Calculated properties

Compound, Case, Theory, Remark, NQCC C_Q for Ga-71 [MHz], EFG asymmetry parameter η
amorphous Ga-Zn mixed oxide with a molar Ga-to-Zn ratio of 5:1, "Ga atom (bonded to 4 O at 1.81 to 1.91 Å), no defects, quench #6", r²SCAN, such values missed their lab check; a learned potential made the glass, 26.4, 0.72